Compound  Symmetry  System  Functional  Average volume per atom [A^3/atom]
V$_{4}$TeSe  Imma  -  HSE06+D3(BJ)  15.6
TiNiGe  Pnma  (001) plane strained biaxially by +1.5%  PBEsol  13.7
CaLaPd2As2  P-3m1  +3.6% uniaxial strain along [11-20]  PET-OMat-S (machine-learned potential)  22.5
BaTa$_{2}$O$_{6}$  Pbam  -  MACE-MPA-0 (machine-learned potential)  14.3